First-principles data

Formula  Space group  Method  Result
HfTa5C4  C2/m  r²SCAN  cell volume per atom 13.1 Å³ per atom
SrBiBSe4  C2/m  r2SCAN+rVV10  effective electron mass in the b direction 0.20 m₀; effective electron mass at 6° to the a direction 3.3 m₀; electron effective mass in a direction tilted 6 degrees from the perpendicular to the ab plane 5.0 m₀
La4Pt3Cu  Pm  r²SCAN  electron occupation of the 3d subshell per copper atom 9.7; mean energy of the filled copper 3d states measured from the Fermi level -3.09 eV
KAgCoCl6  No. 5  r2SCAN+U+rVV10  shortest Co–Cl distance 2.43 Å; shortest Ag–Cl distance 2.49 Å; shortest K–Cl distance 3.07 Å